Calculated properties

an intermediate of the gas-phase reaction HfCl4 + Si(OH)3(Si(OH)3) → Hf(Si(OH)3)Cl3 + SiCl(OH)3, singlet, whose only reacting bonds are the old Si-Si and the new Si-Cl, off the path; second reactant: a molecular model of an oxygen vacancy, which is an Si-Si bond; surface modeled: silica | r2SCAN-D4//ωB97X-D3(BJ) (remark: not checked against measurements) | enthalpy minus the summed enthalpies of the isolated reactants, all at 298 K: -96.5 kJ mol⁻¹
w-AlN, complex formed by a Zr atom occupying an Al lattice site and a Mg atom occupying an Al lattice site (Zr_Al–Mg_Al), lowest formation energy configuration for each q | HSEsol (remark: not checked against measurements) | relaxation volume in charge state +1 with the Fermi level at the valence band maximum: 13.1 Å^3 | relaxation volume in charge state +1 with the Fermi level at the conduction band minimum: 19.9 Å^3 | dE_f/dε_∥ ((001) biaxial strain, tension positive, charge state +1, E_F = E_VBM): -282 meV/% | rate of change of the formation energy with uniaxial-stress tensile strain along [100], q = +1, Fermi energy at the valence band edge, lowest value over orientations: -100 meV/% | upper limit over orientations of the formation energy vs. tensile strain slope, uniaxial stress along [100], charge +1, Fermi energy at the valence band edge: -99 meV/%
(001)Si/Si₂N₂O structure, Si atom (bonded to 1 N at 1.76 Å and 3 Si at 2.35 to 2.47 Å; 1.3 Å from the defect's centre; 0.7 Å into the Si from the interface) at an O vacancy (charge 0; 0.5 Å into the amorphous Si2N2O from the interface) in a stack | HSE06 ΔSCF (remark: atoms' shifts narrowly missed their lab check; one small model of the interface; the frozen core made Si's shifts 12% too large in test molecules) | Si 2p chemical shift relative to the same atom in the absence of the defect: -0.58 eV
excess Zn atom in non-crystalline W₄N, seeded in the largest open-volume sites and relaxed, site-averaged | r2SCAN (remark: a learned potential made the glass) | QTAIM charge of Zn at the saddle point of the hop with the smallest migration barrier: 0.04 e | volume enclosed by the zero-flux surfaces around Zn at the lowest-barrier hop's saddle point: 12.1 Å^3 | magnetic moment on Zn at the transition state for the lowest-energy-barrier hop: 0 μB | distance between Zn and the closest neighboring atom at the saddle point of the lowest-barrier jump: 2.07 angstrom
InGaZnO₄ (amorphous, quench rate = 3 K/ps), mean spectrum of 8 random O atoms, no defects, quench #5, broadening = 1 eV, energy calibrated to expt. ZnO peak | r2SCAN with a full core hole (remark: not checked against measurements; a learned potential made the glass) | O K-edge XAS cross section at the maximum of the sole peak: 0.97 Mb
α-cristobalite SiO2(101) with 4.9 single silanols per nm², N atom (in C6H18MoN3; bonded to 2 C and Mo; accepting an H bond from O; one of 3 alike) of the adsorbed product of the step O-H* + Mo(NMe2)4 → O-Mo(NMe2)3* + HNMe2, coverage 0.61 per nm² | PBEsol ΔSCF on r2SCAN+rVV10 geometries (remark: its lab check passed, but had no case like this; the product may have lower forms) | binding energy E_b of the nitrogen 1s level with respect to the vacuum level of the surface without adsorbates (calibrated to one measured line): 403.98 eV
a-HfO₂ with OH coverage of 6.7 nm⁻², C atom (in C6H17HfN2O; bonded to 3 H and C; one of 2 alike) of the adsorbed product of the step O-Hf(NEtMe)3* + H2O → O-Hf(NEtMe)2(OH)* + HNEtMe (earlier: Hf(NEtMe)4 binds at O-H and loses NEtMe as HNEtMe), surface coverage 0.84 nm⁻² | PBEsol ΔSCF on r2SCAN+rVV10 geometries (remark: not checked against measurements; one small patch, and a learned potential made the glass; the product may have lower forms) | carbon 1s core-electron binding energy shift (ΔCEBE) from the C site with 3 H and one C as bonded neighbours in an isolated TEMAH molecule: -0.98 eV
the aqueous cleavage of the Ge-Ge bond of GeH3-GeH3 (a cluster model of germanium) by NH2O⁻, 3 further explicit waters, etchant at 1 mol/L, direct path with no adduct | PBE0-D3(BJ)/SMD//B3LYP-D4 (remark: this method missed its lab check; the vibrations don't confirm a saddle) | G_rel of the first TS (Ge-O forming, Ge-Ge breaking) at 25 °C, referenced to the free reactants: 95.4 kJ mol⁻¹
YAG (Y₃Al₅O₁₂) (Ia3̄d), Be atom occupying an Al lattice site (Be_Al), Wyckoff position 24d, 4-fold coordinated by O, mean distance 1.77 Å, chemical potentials at the lowest formation energy: Δμ(Be) = -4.85 eV, Δμ(Al) = -6.85 eV (referenced to the elements) | r2SCAN with HSE06 band edges + a polaron self-interaction correction (remark: not checked against measurements) | formation energy at the VBM for charge state 0: 1.80 eV
α-GaN, Ru atom occupying a Ga lattice site (Ru_Ga), charge 0, spin 1/2, about Cs symmetry, nucleus: Ga with 4 N at 1.91 to 1.95 Å, 3.25 Å from the atom with the most spin, mean of 2 alike | DD-PBE0 on HSE06 geometries (remark: the isotropic part lacks core polarization) | gallium-69 contact hyperfine constant: 26.6 MHz | ⁶⁹Ga anisotropic hyperfine parameter b (A∥ = a + 2b): 2.99 MHz
bulk MnCl2 (R-3m), etch reaction MnCl2(s) + 2 THF(g) → MnCl2(THF)2(g) | HSE06-D3(BJ)//r2SCAN+rVV10 (remark: only r2SCAN+rVV10 has a lab check's verdict) | total reaction energy per atom removed: 0.58 eV
W (Im3̄m), surface step with line direction [1̄11] on the (211) plane, non-reconstructed (523) vicinal slab, 1 ML step height, 11.2 Å terrace width | RPBE on rescaled PBEsol geometries (remark: the same calculation in r2SCAN+rVV10 missed its lab check; not converged with the slab's thickness or the k-mesh) | E_step per period along the step: 169 meV | step formation energy β per unit length: 61.0 meV/Å
O vacancy near the amorphous Al₂O₃/β-Ga₂O₃(2̄01) interface, 1.1 Å from interface 1 on the β-Ga₂O₃ side, 3-fold Ga-coordinated site | HSE06 (remark: one site in one model; a metastable level; not converged with the cell's size; this method missed its lab check) | Fermi-level position of the +2/+1 charge-state crossover above the β-Ga₂O₃ VBM: 2.77 eV | transition level below conduction band of β-Ga2O3 (+2/+1): 1.42 eV | +2/+1 CTL referenced to the VBM of amorphous Al₂O₃: 2.09 eV | trap level (+2/+1) below E_C of a-Al₂O₃: 3.35 eV
the aqueous conversion of [Sc(C6H4O2)(H2O)4]⁺ (octahedral, singlet, ligand bound by 2 phenolic O) to [Sc(C6H4O2)(H2O)5]⁺ (pentagonal bipyramidal, singlet, ligand bound by 2 phenolic O), balanced by liquid water; ligand, in any protonation state: catecholate | r2SCAN-D4/SMD//B3LYP-D4 with no outer waters (remark: not checked against measurements) | ΔG° at 25 °C: 1.1 kJ mol⁻¹
polar o-phase (Pca21) Hf₀.₅Zr₀.₅O₂ (001) layer between two grounded Si-terminated CoSi₂ (001) contacts, 8 cation planes thick, ordered alloy, fluorite-type CoSi2 strained to fit the film, abrupt single-domain model, polarization counted from cubic fluorite, with 1/2 O added for each outermost cation at its top interface, polarized away from the top interface, at the interface that the polarization points away from | r2SCAN+rVV10 (remark: not checked against measurements; the electrode is strained by up to 5.1%) | areal density of O(film)–Si(electrode) contacts: 11.4 per nm² | shortest O(film)–Si(electrode) distance: 1.64 angstrom | average contact length d_avg from oxygen in the film to silicon in the electrode: 1.65 angstrom | areal density of Zr(film)–Si(electrode) contacts: 7.6 per nm² | shortest Zr(film)–Si(electrode) distance: 3.21 angstrom | average contact length d_avg from zirconium in the film to silicon in the electrode: 3.32 angstrom
OH⁻-mediated Si-Si bond rupture of Si(OH)₃-SiH₂PH₂ in aqueous solution, a cluster model of n-type (P-doped) Si, associative pathway, 3 additional explicit waters, etchant concentration 1 mol/L | ωB97M-V/SMD//B3LYP-D4 (remark: this method missed its lab check) | electronic part (gas phase) of the Gibbs activation barrier at 25 °C: 30.2 kJ mol⁻¹ | ΔΔG‡_solv (continuum model, 25 °C): 16.8 kJ mol⁻¹ | contribution of the zero-point energy change to the free energy of activation at 25 °C: -1.8 kJ mol⁻¹ | thermal enthalpy correction to ΔG‡ (excluding ZPE) at 25 °C: -3.9 kJ mol⁻¹ | -TΔS term in the Gibbs free energy barrier at 25 °C: 10.8 kJ mol⁻¹
rutile-type SnO₂(110) slab with 3.1 HF per nm² adsorbed on its originally bare surface, 1.29 nm^2 surface supercell | r2SCAN+rVV10 (remark: from a provisional projection; sensitive to the slab's thickness) | bond-averaged H-O ICOHP for added H atoms with O coordination number 1: -9.15 eV | mean BO(H–O) by ICOBI, added H bonded to 1 O: 0.74
Ru(0001) slab with an ordered (2×2) overlayer of O adatoms in threefold hcp positions (¼ monolayer), surface Ru atom (bonded to 9 Ru, and to W of the adsorbate; 1.3 Å below the adsorbate-free surface's top heavy atom) beside reacted WCl6 (split into Cl4W (on O and Ru) and 2 × Cl (on Ru)), surface coverage 0.99 nm⁻² | r2SCAN on r2SCAN+rVV10 geometries (remark: other products may be lower) | Bader effective charge of ruthenium in the ground state: -0.07 e | atoms-in-molecules (AIM) charge on Ru with the core vacancy present and its charge counted: -0.37 e
NiSi (Pnma), Os diffusion by exchange with a vacancy, Ni-substitutional, in a pair with V_Ni, axes chosen so that c > a > b | r2SCAN (remark: not checked against measurements) | vacancy–solute binding energy, positive for attraction: 0.16 eV
antiparallel MgCl₂ bilayer undergoing an interlayer translation from the AbC AcB to the AbC BaC registry, stacking listed bottom to top, anions in uppercase | r2SCAN+rVV10 (remark: this method missed its lab check) | shear domain wall thickness in the FK model: 3.70 nm
reaction HfCl4(g) + SiCl4(g) + 4 H2(g) → HfSi(s) + 8 HCl(g) | rev-vdW-DF2 (remark: this method missed its lab check, putting depositions too far uphill) | electronic energy change of the reaction, ΔE: 6.89 eV | reaction free energy at 200 °C with each gas at 1 bar: 5.46 eV | reaction free energy at 300 °C with each gas at 1 bar: 5.16 eV | reaction free energy at 400 °C with each gas at 1 bar: 4.86 eV
aqueous conversion of [Ba(C4H5O6)(H2O)8]⁺ (tricapped trigonal prismatic, singlet, ligand bound by 1 carboxyl O, protonated at alcohol O ×2 and carboxyl O) to [Ba(C4H5O6)(H2O)7]⁺ (dodecahedral, singlet, ligand bound by 1 carboxyl O, protonated at alcohol O ×2 and carboxyl O), balanced by liquid water; ligand, in any protonation state: L-tartrate | r2SCAN-D4/SMD//B3LYP-D4 with no outer waters (remark: not checked against measurements) | ΔG° at 25 °C: 3.4 kJ mol⁻¹
amorphous phase of In-Ga-Zn-O with 4:1:1 cation stoichiometry, O atom (bonded to 1 In and 2 Zn at 1.88 to 2.07 Å), no defects, quench #7 | HSE06 on r2SCAN geometries (remark: such values missed their lab check; a learned potential made the glass) | C_Q (e²qQ/h) of ¹⁷O: 5.53 MHz
NH₃ adlayer on the Al/Cu-terminated (101) surface of θ-CuAl₂, cell cross-section 1.41 nm^2 | harmonic free energies on r2SCAN+rVV10//rev-vdW-DF2 (remark: not checked against measurements; rough, and ignores reactions) | coverage in equilibrium with 10 Pa of NH₃ at 200 °C: 0.0 per nm² | coverage in equilibrium with 10 Pa of NH₃ at 300 °C: 0.0 per nm² | coverage in equilibrium with 10 Pa of NH₃ at 400 °C: 0.0 per nm²
unsupported 6-cation-layer (101) slab cleaved from ferroelectric o-ZrO₂ (Pca21), P ∥ c, 3 H₂O(ads) per face and 1 H⁺ transferred (+ face → − face) per 37 Å² cell | r2SCAN on r2SCAN+rVV10 geometries (remark: not checked against measurements; the bare film is only metastable) | cumulative H₂O adsorption energy per cell on the initially bare film (negative if energetically favoured): -9.109 eV
zinc-blende GaAs (F4̄3m), Fe interstitial (Feᵢ), charge +2, spin 2, about C3v symmetry, nucleus: Ga with 4 As at 2.43 to 2.54 Å and 1 Fe at 2.86 Å, 2.86 Å from the atom with the most spin, mean of 3 alike | DD-PBE0 on HSE06 geometries | spin-up minus spin-down electron count in the atom's Voronoi cell: 0.018 electrons
β-Si3N4(0001) with 6.0 NH2 and 6.0 NH per nm², band of the antisymmetric N-H stretch of NH2 bonded to Hf (2 modes per cell) at the reacting site after the step N-Hf(NH2)(NEtMe)2* + NH3 → N-Hf(NH2)2(NEtMe)* + HNEtMe (earlier: Hf(NEtMe)4 binds at N-H and loses NEtMe as HNEtMe, then NH3 replaces the grafted group's NEtMe with NH2, releasing HNEtMe), 1.5 nm² cell | PBEsol (remark: not checked against measurements; the product may have lower forms) | IR intensity per cell from the dynamic dipole normal to the surface: 1.8 km/mol
BH₃ on Cl/Mo(321) at an Cl precoverage of 7.2 atoms/nm², cell cross-section 1.11 nm^2 | rev-vdW-DF2 (remark: the layer rearranges into a higher form than its reference, and a lower one may exist) | sum of net atomic Bader charges over the adsorbate: -0.78 e | adsorption-induced work function change: -0.13 eV | highest harmonic wavenumber of the adsorbate: 2069 1/cm
reaction Si(SiH₃)₂(OH)-SiH₃ + OH⁻ (Si-Si cleavage, aqueous, Si cluster model), associative pathway, 6 additional explicit waters, etchant concentration 1 mol/L | PBE0-D3(BJ)/SMD//B3LYP-D4 (remark: this method missed its lab check) | ΔG‡(25 °C, largest rise from reactants or any earlier minimum): 56.4 kJ mol⁻¹ | decadic logarithm of the Eyring–Polanyi rate per bond in s⁻¹ at 25 °C with etchant at 1 mol dm⁻³: 2.9
reaction WCl₅* + Si* → WCl₄* + SiCl* on Si-terminated tetragonal WSi₂(112) precovered with 14.5 Si per nm², cell cross-section 1.24 nm^2 | harmonic transition-state theory on RPBE//rev-vdW-DF2 (remark: the surface itself rearranges; an adsorbed state may be short-lived; the layer rearranges into a lower form than its reference; the barrier may be too high, as the path starts above the reactants' lowest state; the search may have missed a lower arrangement of the layer; the path may rise further; only an estimate, as no saddle converged; further bonds break past the saddle) | log10 k_b (s⁻¹ per site, unit coverages) at 300 °C: -12.7
the gas-phase oxidative addition Rh(CH2CHCH2)(CO)2 + Cl2 → Rh(CH2CHCH2)Cl2(CO)2 | PW6B95-D3(BJ) on a saddle from the learned potential OrbMol-v2 (remark: not checked against measurements; DFT didn't confirm this saddle) | singlet transition-state energy without ZPE relative to the free reactants: 56.1 kJ mol⁻¹
Ru₂Al₃ (I4/mmm), Pt atom occupying an Al lattice site (Pt_Al), lowest-energy inequivalent site | r2SCAN (remark: not checked against measurements) | defect formation energy of dissolved Pt, chemical potentials fixed by bulk Pt and bulk Al: 1.58 eV